Computed values

magnesium cobalt phosphide (MgCo₆P₄) (P6̄m2, #187), Cl_{P} defect (9-fold site), substituted fraction x = 1/12
functional: BEEF-vdW
substitution energy: 4.91 eV

copper chromium gallium oxide (Cu₂CrGaO₄) (C2/m, #12), Ni_{Cu} defect, substituted fraction x = 1/8
functional: DFT-r2SCAN
substitution energy: 0.55 eV

cadmium mercury zinc telluride (CdHg₂ZnTe₄) (P4̄2m, #111), Ga_{Zn} defect, substituted fraction x = 1/4
functional: PET-OMat-S+D3(BJ) (machine-learned potential)
substitution energy: 0.33 eV

HfIrCuAl intermetallic (F4̄3m, #216), vanadium-for-Hf substitution, substituted fraction x = 1/8
functional: DFT-HSE06
substitution energy: 0.67 eV

lanthanum palladium silicide (LaPdSi) (P6₃/mmc, #194), Sn_{Si} defect, substituted fraction x = 1/8
functional: DFT-PBEsol
substitution energy: 0.33 eV

Ti₃Cu₄In intermetallic (P4/mmm, #123), Zn_{In} defect, substituted fraction x = 1/4
functional: DFT-PBEsol
substitution energy: -0.06 eV

Sc3Au2Ga4 (C2/m), Ge substituting for Ga (next to 1 Au and 2 Ga), 1 in 16
functional: DFT-HSE06
substitution energy: 0.23 eV

strontium scandium silver telluride (SrScAgTe₃) (P2₁/m, #11), Cu_{Ag} defect, substituted fraction x = 1/4
functional: DFT-r2SCAN
substitution energy: 0.13 eV

palladium fluoride (Pd₂F₅) (P1̄, #2), O_{F} defect (site 2 of 3), substituted fraction x = 1/20
functional: SevenNet-l3i5 (machine-learned potential)
substitution energy: 1.88 eV

CaAu6Ge2 (P4/mmm), Zn substituting for Au (12-fold site), 1 in 24
functional: DFT-HSE06
substitution energy: -0.48 eV

La₃NTe₃ (C2/m, #12), P_{N} defect, substituted fraction x = 1/4
functional: r2SCAN+D3(BJ)-ATM
substitution energy: 2.22 eV

cadmium antimonide (CdSb₂) (I4₁22, #98), Si_{Sb} defect, substituted fraction x = 1/16
functional: PET-OMat-S (machine-learned potential)
substitution energy: 0.71 eV

Rb2Co2NiS4 (Fmmm), Au substituting for Ni, 1 in 4
functional: r2SCAN+rVV10
remark: doubtful: it includes the strain energy of another functional's geometry
substitution energy: 1.83 eV

D019 Ir₃W, Cu_{Ir} defect, substituted fraction x = 1/18
functional: r2SCAN+SOC
remark: doubtful: it includes the strain energy of another functional's geometry
substitution energy: 1.03 eV

YRhBi₂ intermetallic (C2/m, #12), Au_{Rh} defect, substituted fraction x = 1/8
functional: DFT-HSE06
remark: doubtful: the cells may differ in a second way, such as a distortion that only some of them made, so their differences needn't come from the stated change
substitution energy: 0.39 eV

TiCoAl (I4mm), Nb substituting for Ti, 1 in 9
functional: r2SCAN+SOC
substitution energy: 0.29 eV